Relaxed structures from a DFT study of atomic I adsorbed on Si-terminated TaSi2(10-12) precovered with 7.9 Br per nm²

They can include metastable forms and reference structures, such as a clean host or a free molecule. Learned potentials proposed many of the starting structures, and made any amorphous part.

A slab (Br12ISi60Ta27), relaxed in rev-vdW-DF2 with the first 45 atoms held:
100
Lattice="14.3049 0 0 -4.6427 10.6756 0 0 0 22.5" pbc="T T F"
Si 10.787 1.638 6
Si 6.519 2.264 6.038
Si -0.298 5.197 6
Si 9.74 5.822 6.038
Si 2.923 8.755 6
Si -1.344 9.381 6.038
Si 13.721 0.529 6.488
Si 2.636 4.087 6.488
Si 5.857 7.646 6.488
Ta 8.317 0.564 6.88
Si 4.068 1.101 6.86
Ta 11.538 4.123 6.88
Si 7.289 4.66 6.86
Ta 0.454 7.681 6.88
Si 10.509 8.218 6.86
Ta 0.257 3.004 7.31
Ta 3.478 6.563 7.31
Ta 6.698 10.121 7.31
Ta 1.67 0.107 7.74
Ta 4.891 3.665 7.74
Ta 8.112 7.224 7.74
Si 9.069 3.049 7.759
Si -2.015 6.607 7.759
Si 1.205 10.166 7.759
Si 12.182 1.921 8.132
Si 1.098 5.48 8.132
Si 4.319 9.038 8.132
Si 6.761 2.045 8.581
Si 2.493 2.671 8.62
Si 9.981 5.604 8.581
Si 5.714 6.229 8.62
Si -1.103 9.162 8.581
Si 8.935 9.788 8.62
Si 9.695 0.936 9.069
Si -1.389 4.494 9.069
Si 1.831 8.053 9.069
Si 0.042 1.508 9.442
Si 3.263 5.067 9.442
Si 6.483 8.625 9.442
Ta 4.291 0.971 9.461
Ta 7.512 4.53 9.461
Ta 10.733 8.088 9.461
Ta 10.536 3.411 9.891
Ta -0.548 6.97 9.891
Ta 2.672 10.528 9.891
Ta 11.938 0.487 10.232
Si 5.043 3.45 10.321
Ta 0.871 4.066 10.32
Ta 4.092 7.637 10.303
Si -2.811 10.588 10.296
Si 8.3 7.024 10.354
Si 8.154 2.31 10.692
Si 11.372 5.872 10.69
Si 0.323 9.432 10.687
Si 1.698 6.658 11.144
Si 9.185 9.589 11.109
Si 5.907 6.006 11.215
Si 2.667 2.46 11.275
Si 12.763 3.063 11.27
Si 4.904 10.188 11.318
Si 5.663 1.342 11.725
Si -2.179 8.468 11.687
Si 8.905 4.92 11.771
Ta 0.274 1.351 11.956
Ta 3.513 5 11.951
Si 10.261 1.945 12.136
Si -0.797 5.442 12.057
Ta 6.795 8.554 12.06
Si 2.548 9.081 12.144
Ta 3.305 0.206 12.385
Ta 6.539 3.775 12.393
Ta 9.721 7.427 12.552
Si 12.179 0.77 12.787
Ta 0.086 7.912 12.803
Ta 7.885 0.902 12.868
Ta 11.155 4.425 12.874
Si 1.203 4.462 12.928
Si 4.144 7.477 12.94
Si 7.353 6.304 13.168
Si -3.63 9.856 13.18
Si 4.149 2.775 13.251
Si -2.256 6.767 13.477
Si 0.903 10.221 13.486
Si 8.801 3.185 13.749
Si 2.089 6.541 13.844
Si 8.408 9.558 13.923
Br 0.591 2.659 14.287
Si 5.641 8.616 14.362
Br 6.111 5.065 14.743
Br 9.556 0.094 14.918
Br -2.216 10.56 15.003
Br 9.168 6.647 15.106
Br 11.916 3.903 15.198
Br 6.391 0.649 15.3
Br 3.811 2.928 15.529
I -0.913 7.37 15.526
Br 8.704 3.212 16.067
Br 2.48 6.238 16.073
Br 8.457 10.159 16.104
Br 5.723 7.869 16.484

A slab (Br12ISi60Ta27), relaxed in rev-vdW-DF2 with the first 45 atoms held:
100
Lattice="14.3049 0 0 -4.6427 10.6756 0 0 0 22.5" pbc="T T F"
Si 10.787 1.638 6
Si 6.519 2.264 6.038
Si -0.298 5.197 6
Si 9.74 5.822 6.038
Si 2.923 8.755 6
Si -1.344 9.381 6.038
Si 13.721 0.529 6.488
Si 2.636 4.087 6.488
Si 5.857 7.646 6.488
Ta 8.317 0.564 6.88
Si 4.068 1.101 6.86
Ta 11.538 4.123 6.88
Si 7.289 4.66 6.86
Ta 0.454 7.681 6.88
Si 10.509 8.218 6.86
Ta 0.257 3.004 7.31
Ta 3.478 6.563 7.31
Ta 6.698 10.121 7.31
Ta 1.67 0.107 7.74
Ta 4.891 3.665 7.74
Ta 8.112 7.224 7.74
Si 9.069 3.049 7.759
Si -2.015 6.607 7.759
Si 1.205 10.166 7.759
Si 12.182 1.921 8.132
Si 1.098 5.48 8.132
Si 4.319 9.038 8.132
Si 6.761 2.045 8.581
Si 2.493 2.671 8.62
Si 9.981 5.604 8.581
Si 5.714 6.229 8.62
Si -1.103 9.162 8.581
Si 8.935 9.788 8.62
Si 9.695 0.936 9.069
Si -1.389 4.494 9.069
Si 1.831 8.053 9.069
Si 0.042 1.508 9.442
Si 3.263 5.067 9.442
Si 6.483 8.625 9.442
Ta 4.291 0.971 9.461
Ta 7.512 4.53 9.461
Ta 10.733 8.088 9.461
Ta 10.536 3.411 9.891
Ta -0.548 6.97 9.891
Ta 2.672 10.528 9.891
Ta 11.936 0.515 10.268
Si 5.046 3.434 10.312
Ta 0.854 4.079 10.291
Si 8.264 7.009 10.305
Ta 4.092 7.625 10.341
Si -2.785 10.573 10.339
Si 8.186 2.3 10.704
Si 11.35 5.895 10.676
Si 0.296 9.438 10.686
Si 2.667 2.417 11.137
Si 4.919 10.211 11.146
Si 12.824 3.115 11.159
Si 1.712 6.672 11.22
Si 9.149 9.584 11.198
Si 5.867 5.983 11.284
Si 5.72 1.321 11.73
Si 8.887 4.926 11.719
Si -2.252 8.498 11.793
Ta 6.769 8.54 11.934
Ta 0.272 1.428 12.011
Ta 3.458 4.875 11.999
Si -0.868 5.479 12.065
Si 10.42 1.913 12.174
Si 2.433 9.042 12.167
Ta 6.528 3.742 12.413
Ta 9.728 7.368 12.387
Ta 3.385 0.203 12.454
Si 12.226 0.36 12.838
Ta 11.138 4.42 12.781
Ta 0.026 7.992 12.805
Ta 8.035 0.838 12.899
Si 4.476 8.067 12.96
Si 4.117 2.648 13.184
Si 1.148 5.347 13.178
Si -3.731 9.971 13.248
Si 7.386 6.3 13.257
Si 8.806 3.218 13.522
Si 12.858 2.667 13.725
Si 1.655 3.052 13.664
Si -2.292 6.717 13.685
Si 1.052 10.297 13.733
Si 5.519 10.113 13.823
Br 4.077 6.179 14.313
Br 9.257 8.689 14.764
Br 5.584 3.184 14.97
Br 0.955 6.867 15.05
Br -2.088 10.326 14.994
Br 10.03 4.205 15.229
Br 8.289 1.285 15.492
Br 7.255 6.211 15.553
Br 12.82 1.924 15.9
Br -2.291 6.84 15.989
Br 5.909 9.497 15.977
Br 1.028 10.093 16.026
I 1.971 3.25 16.178

A slab (Br12ISi60Ta27), relaxed in rev-vdW-DF2 with the first 45 atoms held:
100
Lattice="14.3049 0 0 -4.6427 10.6756 0 0 0 22.5" pbc="T T F"
Si 10.787 1.638 6
Si 6.519 2.264 6.038
Si -0.298 5.197 6
Si 9.74 5.822 6.038
Si 2.923 8.755 6
Si -1.344 9.381 6.038
Si 13.721 0.529 6.488
Si 2.636 4.087 6.488
Si 5.857 7.646 6.488
Ta 8.317 0.564 6.88
Si 4.068 1.101 6.86
Ta 11.538 4.123 6.88
Si 7.289 4.66 6.86
Ta 0.454 7.681 6.88
Si 10.509 8.218 6.86
Ta 0.257 3.004 7.31
Ta 3.478 6.563 7.31
Ta 6.698 10.121 7.31
Ta 1.67 0.107 7.74
Ta 4.891 3.665 7.74
Ta 8.112 7.224 7.74
Si 9.069 3.049 7.759
Si -2.015 6.607 7.759
Si 1.205 10.166 7.759
Si 12.182 1.921 8.132
Si 1.098 5.48 8.132
Si 4.319 9.038 8.132
Si 6.761 2.045 8.581
Si 2.493 2.671 8.62
Si 9.981 5.604 8.581
Si 5.714 6.229 8.62
Si -1.103 9.162 8.581
Si 8.935 9.788 8.62
Si 9.695 0.936 9.069
Si -1.389 4.494 9.069
Si 1.831 8.053 9.069
Si 0.042 1.508 9.442
Si 3.263 5.067 9.442
Si 6.483 8.625 9.442
Ta 4.291 0.971 9.461
Ta 7.512 4.53 9.461
Ta 10.733 8.088 9.461
Ta 10.536 3.411 9.891
Ta -0.548 6.97 9.891
Ta 2.672 10.528 9.891
Ta 11.938 0.487 10.232
Si 5.043 3.45 10.321
Ta 0.872 4.066 10.32
Ta 4.092 7.636 10.303
Si -2.811 10.588 10.296
Si 8.3 7.024 10.354
Si 8.154 2.31 10.692
Si 11.372 5.872 10.691
Si 0.323 9.432 10.687
Si 1.698 6.658 11.144
Si 9.185 9.588 11.109
Si 5.907 6.006 11.216
Si 2.667 2.46 11.275
Si 12.763 3.063 11.27
Si 4.904 10.187 11.319
Si 5.662 1.341 11.725
Si -2.178 8.468 11.686
Si 8.904 4.921 11.771
Ta 0.274 1.35 11.957
Ta 3.513 5 11.95
Si 10.26 1.945 12.136
Si -0.797 5.442 12.057
Ta 6.795 8.553 12.06
Si 2.548 9.08 12.144
Ta 3.305 0.206 12.384
Ta 6.539 3.774 12.393
Ta 9.722 7.426 12.553
Si 12.178 0.772 12.787
Ta 0.087 7.911 12.802
Ta 7.884 0.902 12.868
Ta 11.155 4.427 12.873
Si 1.204 4.462 12.927
Si 4.142 7.475 12.94
Si 7.353 6.304 13.169
Si -3.63 9.855 13.18
Si 4.149 2.775 13.252
Si -2.255 6.767 13.476
Si 0.903 10.22 13.487
Si 8.802 3.185 13.748
Si 2.088 6.54 13.845
Si 8.408 9.559 13.922
Br 0.59 2.66 14.287
Si 5.639 8.612 14.36
Br 6.111 5.061 14.743
Br 9.55 0.087 14.918
Br -2.218 10.563 15.003
Br 9.168 6.639 15.104
Br 11.916 3.905 15.198
Br 6.389 0.652 15.299
Br 3.811 2.928 15.53
I -0.914 7.374 15.526
Br 8.705 3.206 16.067
Br 2.479 6.236 16.073
Br 8.457 10.152 16.105
Br 5.722 7.864 16.482

A slab (Br12ISi60Ta27), relaxed in rev-vdW-DF2 with the first 45 atoms held:
100
Lattice="14.3049 0 0 -4.6427 10.6756 0 0 0 22.5" pbc="T T F"
Si 10.787 1.638 6
Si 6.519 2.264 6.038
Si -0.298 5.197 6
Si 9.74 5.822 6.038
Si 2.923 8.755 6
Si -1.344 9.381 6.038
Si 13.721 0.529 6.488
Si 2.636 4.087 6.488
Si 5.857 7.646 6.488
Ta 8.317 0.564 6.88
Si 4.068 1.101 6.86
Ta 11.538 4.123 6.88
Si 7.289 4.66 6.86
Ta 0.454 7.681 6.88
Si 10.509 8.218 6.86
Ta 0.257 3.004 7.31
Ta 3.478 6.563 7.31
Ta 6.698 10.121 7.31
Ta 1.67 0.107 7.74
Ta 4.891 3.665 7.74
Ta 8.112 7.224 7.74
Si 9.069 3.049 7.759
Si -2.015 6.607 7.759
Si 1.205 10.166 7.759
Si 12.182 1.921 8.132
Si 1.098 5.48 8.132
Si 4.319 9.038 8.132
Si 6.761 2.045 8.581
Si 2.493 2.671 8.62
Si 9.981 5.604 8.581
Si 5.714 6.229 8.62
Si -1.103 9.162 8.581
Si 8.935 9.788 8.62
Si 9.695 0.936 9.069
Si -1.389 4.494 9.069
Si 1.831 8.053 9.069
Si 0.042 1.508 9.442
Si 3.263 5.067 9.442
Si 6.483 8.625 9.442
Ta 4.291 0.971 9.461
Ta 7.512 4.53 9.461
Ta 10.733 8.088 9.461
Ta 10.536 3.411 9.891
Ta -0.548 6.97 9.891
Ta 2.672 10.528 9.891
Ta 11.956 0.507 10.339
Si 5.079 3.454 10.339
Ta 0.852 4.075 10.272
Si 8.268 6.991 10.312
Ta 4.074 7.637 10.291
Si -2.82 10.567 10.306
Si 8.159 2.32 10.688
Si 11.406 5.86 10.704
Si 0.264 9.454 10.676
Si 12.782 3.094 11.146
Si 5.886 5.974 11.13
Si 2.707 2.468 11.2
Si 1.739 6.673 11.165
Si 4.934 10.233 11.216
Si 9.089 9.54 11.28
Si 8.94 4.878 11.727
Si -2.199 8.485 11.718
Si 5.611 1.381 11.797
Ta 0.326 1.423 11.935
Ta 3.493 4.986 12.01
Ta 6.678 8.432 11.998
Si 2.349 9.039 12.062
Si 10.299 1.927 12.174
Si -0.672 5.476 12.171
Ta 3.284 0.251 12.388
Ta 9.747 7.301 12.413
Ta 6.603 3.763 12.456
Ta 7.891 0.87 12.807
Ta 0.051 7.982 12.784
Si 1.133 3.932 12.852
Ta 11.25 4.401 12.897
Si 12.338 0.931 12.951
Si 7.35 6.205 13.173
Si 4.366 8.907 13.165
Si 4.13 2.856 13.25
Si -3.7 9.858 13.257
Si -2.281 6.78 13.525
Si 4.88 6.611 13.64
Si 8.911 3.176 13.734
Si 1.791 6.238 13.731
Si 0.927 10.28 13.687
Si -0.941 2.984 13.816
Br 7.298 9.733 14.314
Br 2.808 1.575 14.765
Br 5.765 3.231 15.003
Br 8.787 6.736 14.977
Br 4.169 10.394 15.054
Br -1.052 7.773 15.228
Br 11.508 4.854 15.49
Br -3.826 9.761 15.553
Br 5.201 6.786 15.915
Br -0.609 2.317 15.966
Br 8.899 2.958 16.025
Br 0.923 10.415 15.99
I 1.77 5.425 16.133

A slab (Br12ISi60Ta27), relaxed in rev-vdW-DF2 with the first 45 atoms held:
100
Lattice="14.3049 0 0 -4.6427 10.6756 0 0 0 22.5" pbc="T T F"
Si 10.787 1.638 6
Si 6.519 2.264 6.038
Si -0.298 5.197 6
Si 9.74 5.822 6.038
Si 2.923 8.755 6
Si -1.344 9.381 6.038
Si 13.721 0.529 6.488
Si 2.636 4.087 6.488
Si 5.857 7.646 6.488
Ta 8.317 0.564 6.88
Si 4.068 1.101 6.86
Ta 11.538 4.123 6.88
Si 7.289 4.66 6.86
Ta 0.454 7.681 6.88
Si 10.509 8.218 6.86
Ta 0.257 3.004 7.31
Ta 3.478 6.563 7.31
Ta 6.698 10.121 7.31
Ta 1.67 0.107 7.74
Ta 4.891 3.665 7.74
Ta 8.112 7.224 7.74
Si 9.069 3.049 7.759
Si -2.015 6.607 7.759
Si 1.205 10.166 7.759
Si 12.182 1.921 8.132
Si 1.098 5.48 8.132
Si 4.319 9.038 8.132
Si 6.761 2.045 8.581
Si 2.493 2.671 8.62
Si 9.981 5.604 8.581
Si 5.714 6.229 8.62
Si -1.103 9.162 8.581
Si 8.935 9.788 8.62
Si 9.695 0.936 9.069
Si -1.389 4.494 9.069
Si 1.831 8.053 9.069
Si 0.042 1.508 9.442
Si 3.263 5.067 9.442
Si 6.483 8.625 9.442
Ta 4.291 0.971 9.461
Ta 7.512 4.53 9.461
Ta 10.733 8.088 9.461
Ta 10.536 3.411 9.891
Ta -0.548 6.97 9.891
Ta 2.672 10.528 9.891
Ta 0.85 4.042 10.238
Ta 11.956 0.521 10.308
Si 5.052 3.471 10.294
Si 8.261 7.011 10.318
Ta 4.091 7.625 10.321
Si -2.786 10.583 10.354
Si 8.187 2.319 10.682
Si 11.376 5.868 10.69
Si 0.291 9.427 10.69
Si 2.745 2.47 11.109
Si 4.92 10.218 11.143
Si 9.127 9.567 11.215
Si 12.762 3.065 11.336
Si 5.883 6.018 11.274
Si 1.677 6.618 11.274
Si 5.681 1.352 11.681
Si 8.883 4.9 11.717
Si -2.176 8.475 11.762
Ta 3.491 4.903 11.961
Ta 6.731 8.559 11.953
Ta 0.364 1.429 12.06
Si -0.821 5.507 12.126
Si 2.428 8.998 12.055
Si 10.418 1.966 12.154
Ta 6.527 3.763 12.379
Ta 9.757 7.334 12.386
Ta 3.286 0.305 12.547
Ta 7.943 0.801 12.787
Si 1.087 4.307 12.796
Ta 11.099 4.478 12.877
Ta 0.071 7.98 12.878
Si 4.425 8.016 12.932
Si 11.994 0.351 12.958
Si 4.248 2.736 13.185
Si 7.363 6.329 13.247
Si -3.722 9.852 13.165
Si 8.766 3.107 13.479
Si 0.971 10.314 13.462
Si -2.288 6.762 13.748
Si 5.284 10.106 13.848
Si 1.993 2.418 13.921
Br 3.804 6.208 14.286
Si 13.546 1.385 14.4
Br 9.315 8.599 14.724
Br 5.669 3.404 15.014
I -1.445 3.733 15.08
Br -1.921 10.188 15.092
Br 0.835 7.481 15.212
Br 6.891 0.262 15.29
Br 9.557 4.252 15.294
Br 6.99 6.519 15.52
Br 2.066 2.971 16.117
Br -2.418 6.852 16.085
Br 5.579 9.84 16.092
Br 13.637 0.609 16.526

A slab (Br12Si60Ta27), relaxed in rev-vdW-DF2 with the first 45 atoms held:
99
Lattice="14.3049 0 0 -4.6427 10.6756 0 0 0 22.5" pbc="T T F"
Si 10.787 1.638 6
Si 6.519 2.264 6.038
Si -0.298 5.197 6
Si 9.74 5.822 6.038
Si 2.923 8.755 6
Si -1.344 9.381 6.038
Si 13.721 0.529 6.488
Si 2.636 4.087 6.488
Si 5.857 7.646 6.488
Ta 8.317 0.564 6.88
Si 4.068 1.101 6.86
Ta 11.538 4.123 6.88
Si 7.289 4.66 6.86
Ta 0.454 7.681 6.88
Si 10.509 8.218 6.86
Ta 0.257 3.004 7.31
Ta 3.478 6.563 7.31
Ta 6.698 10.121 7.31
Ta 1.67 0.107 7.74
Ta 4.891 3.665 7.74
Ta 8.112 7.224 7.74
Si 9.069 3.049 7.759
Si -2.015 6.607 7.759
Si 1.205 10.166 7.759
Si 12.182 1.921 8.132
Si 1.098 5.48 8.132
Si 4.319 9.038 8.132
Si 6.761 2.045 8.581
Si 2.493 2.671 8.62
Si 9.981 5.604 8.581
Si 5.714 6.229 8.62
Si -1.103 9.162 8.581
Si 8.935 9.788 8.62
Si 9.695 0.936 9.069
Si -1.389 4.494 9.069
Si 1.831 8.053 9.069
Si 0.042 1.508 9.442
Si 3.263 5.067 9.442
Si 6.483 8.625 9.442
Ta 4.291 0.971 9.461
Ta 7.512 4.53 9.461
Ta 10.733 8.088 9.461
Ta 10.536 3.411 9.891
Ta -0.548 6.97 9.891
Ta 2.672 10.528 9.891
Ta 11.941 0.486 10.236
Si 5.047 3.458 10.326
Ta 0.866 4.067 10.323
Ta 4.091 7.633 10.311
Si -2.814 10.582 10.3
Si 8.306 7.025 10.357
Si 8.166 2.311 10.692
Si 11.371 5.881 10.685
Si 0.317 9.442 10.678
Si 9.188 9.577 11.118
Si 5.903 6.01 11.232
Si 1.692 6.655 11.157
Si 2.654 2.453 11.28
Si 12.758 3.075 11.286
Si 4.902 10.178 11.329
Si 5.667 1.339 11.726
Si -2.209 8.447 11.674
Si 8.904 4.925 11.759
Ta 0.266 1.334 11.973
Ta 3.501 4.996 11.959
Si -0.828 5.465 12.06
Ta 6.81 8.556 12.059
Si 2.54 9.095 12.138
Si 10.28 1.982 12.166
Ta 3.316 0.196 12.373
Ta 6.549 3.769 12.401
Ta 9.779 7.399 12.545
Si 12.16 0.733 12.79
Ta 0.06 7.951 12.751
Ta 7.895 0.92 12.869
Si 1.182 4.457 12.937
Ta 11.157 4.514 12.871
Si 4.029 7.437 12.99
Si 4.139 2.764 13.245
Si 7.369 6.308 13.188
Si -3.599 9.837 13.201
Si 0.916 10.228 13.504
Si -2.104 6.895 13.634
Si 8.851 3.201 13.759
Si 1.92 6.549 13.93
Si 8.446 9.541 13.916
Br 0.558 2.63 14.297
Si 5.597 8.562 14.336
Br 6.119 5.014 14.756
Br 9.539 0.05 14.909
Br 9.146 6.594 15.066
Br -2.148 10.309 15.052
Br 12.064 4.361 15.238
Br 6.398 0.726 15.288
Br 3.744 2.912 15.507
Br 8.859 3.183 16.071
Br 8.449 10.098 16.107
Br 2.203 6.218 16.156
Br 5.663 7.821 16.465
